BaCaCdAs$_2$(010) surface in Cmc2$_1$, film 8.8 angstroms in thickness by BLYP => CBM depth below vacuum 1.71 eV
tetragonal nickel chromite, Li$_{\mathrm{Ni}}$, 1/4 substitution by HSE06 (remark: doubtful: the cells may be in different spin or electronic states, so their differences needn't come from the stated change) => net magnetic moment of the simulation cell (spin only) 25 μB, largest local spin magnetic moment μ$_{spin}$ 2.851 μB
In$_3$S$_4$ in I4$_1$/amd, Au$_{\mathrm{In}}$ (4-fold site), 1/12 substitution by r²SCAN => substitutional energy -0.16 eV
GaAl$_3$P$_3$As(11-20) surface in P3m1, film 3.9 angstroms in thickness by GGA-PBEsol => CBM depth below vacuum 3.85 eV
Sn3Pb5S2Se4Te2 in I4/mmm by PET-MAD-S 1.6 (machine-learned potential) => highest zone-center phonon frequency of the computed cell 207.8 cm-1
Ti$_3$NiS$_6$ in R-3 by r2SCAN+rVV10 (remark: doubtful: it includes the strain energy of another functional's geometry) => formation energy -1.49 eV/atom
Sc$_7$Co$_2$S$_2$(010) surface in Imm2, film 13.5 angstroms in thickness by GGA-PBEsol => surface energy 1.98 J/m^2
Hf$_4$Zr$_4$CN in C2/m by PET-OMAD-S (machine-learned potential) => isotropic shear modulus μ (Hill approximation) 50.31 GPa, modulus of elasticity (Hill average) 131.3 GPa, highest zone-center phonon frequency of the computed cell 602.5 cm-1, ΔH$_{mix}$ relative to Hf$_2$Zr$_2$N (P-3m1) and Hf$_2$Zr$_2$C (P-3m1) -8.137 meV atom⁻¹, Poisson's ratio (Voigt–Reuss–Hill average) 0.305, longitudinal sound speed in the polycrystalline material 4.236 km/s
Hf$_3$V$_2$Se$_{10}$ in P-1 by vdW-DF-C09 => electronic density of states near the Fermi level (within about 0.4 eV) 0.505 states/eV per atom, spin polarization around the Fermi energy 72.38 %, largest local spin magnetic moment μ$_{spin}$ 1.328 μB
Cu3Au-type Ni$_3$In by BEEF-vdW => electronic density of states near the Fermi level (within about 0.4 eV) 1.078 states/eV per atom, spin polarization around the Fermi energy -30.27 %, largest local spin magnetic moment μ$_{spin}$ 0.246 μB
Sn$_2$GeSe$_4$ in C2/m by AM05 (remark: doubtful: it includes the strain energy of another functional's geometry) => formation energy -0.31 eV/atom
NaMgAsO$_4$ in I-4, Mo$_{\mathrm{As}}$, 1/5 substitution by GGA-PBEsol (remark: doubtful: the result may have an error that comes from the set-up or the analysis) => largest local spin magnetic moment μ$_{spin}$ 0.466 μB
KFeCl4 in P21/c, (001) surface, 9.7 Å film by GGA-PBEsol => CBM depth below vacuum 5.81 eV
Mg2FeCu7In2 in Pm, far pair by HSE12s (remark: doubtful: it includes the strain energy of another functional's geometry) => energy of the pair relative to the two isolated defects -0.029 eV
AlN (aluminum nitride) in P4$_2$/mnm, In$_{\mathrm{Al}}$, 1/32 substitution by GGA-PBEsol => substitutional energy 3.47 eV
Fr$_4$AuCl$_3$ in Cmmm, Va$_{\mathrm{Au}}^{0}$, 32-atom simulation cell by r2SCAN+rVV10 => net magnetic moment of the simulation cell (spin only) 1 μB, largest local spin magnetic moment μ$_{spin}$ 0.022 μB
FeCo3Ni8 in P-31m, (10-10) surface, 7.4 Å film by HSE06 => calculated band-gap energy 0.00 eV
Hf$_5$Ta$_2$C$_7$ in P-1 by GGA-PBEsol (remark: doubtful: it relaxed to a cell whose proportions differ from the given one's by over 8%) => electronic density of states near the Fermi level (within about 0.4 eV) 0.209 states/eV per atom
Pb$_4$SnSTe$_4$(010) surface in Cm, film 6.9 angstroms in thickness by GGA-PBEsol => calculated lowest direct bandgap 0.356 eV
Rb$_2$NaAs in P6$_3$/mmc by WC (remark: doubtful: it includes the strain energy of another functional's geometry) => formation energy -0.33 eV/atom
Sr$_2$Ca$_2$S$_3$O in Imm2 by GGA-PBEsol => relative permittivity ε$_r$ (electronic contribution, averaged over directions) 4.845, static refractive index n(0) averaged over directions 2.201
L12 TiAl3 in Pm-3m, Hf substituting for Ti, 1 in 8 by LDA (remark: doubtful: it includes the strain energy of another functional's geometry) => substitutional energy 0.09 eV
ZrGeO$_4$ (zirconium germanate) in C2/c, Mn$_{\mathrm{Zr}}$, 1/4 substitution by HSE06 (remark: doubtful: it includes the strain energy of another functional's geometry) => substitutional energy 8.63 eV
Ag$_6$Zn$_6$Sn in C2/m by HISS => electronic density of states near the Fermi level (within about 0.4 eV) 0.210 states/eV per atom
La$_4$In$_2$O in I4/mmm by r2SCAN+D3(BJ) => electronic density of states near the Fermi level (within about 0.4 eV) 0.784 states/eV per atom
Co2B in I4/mcm, Au substituting for Co, 1 in 16 by HSE06 (remark: doubtful: the cell isn't fully relaxed) => substitutional energy 0.94 eV
TiVCrMn in F-43m, neutral Ti vacancy, 32-atom cell, from the pure elements by MACE-MPA-0 (machine-learned potential) => E$_f$ 3.24 eV
MgPtAs(110) surface in F-43m, film 8.6 angstroms in thickness by r2SCAN+SOC => WF 4.20 eV
Zr2Al3 in Fdd2, Ni substituting for Al (10-fold site), 1 in 18 by r²SCAN => electronic density of states near the Fermi level (within about 0.4 eV) 0.592 states/eV per atom
V$_2$O$_5$ (vanadium pentoxide) in Fdd2, Va$_{\mathrm{O}}^{0}$ (site 2 of 3), 28-atom simulation cell by HSE06 (remark: doubtful: the cell isn't fully relaxed) => calculated largest energy gap near the Fermi level 2.316 eV, calculated HOMO-LUMO energy gap ΔE$_{HL}$ 2.316 eV [measured: undoped V2O5 (Pmmn): band gap 2.23 eV]
FeBi$_2$SnO$_6$(010) surface in P2$_1$/c, film 9.0 angstroms in thickness by GGA-PBEsol => ionization energy 4.33 eV
Ba3Zn2NiO6 in C2 by HSE06 => formation energy -2.07 eV/atom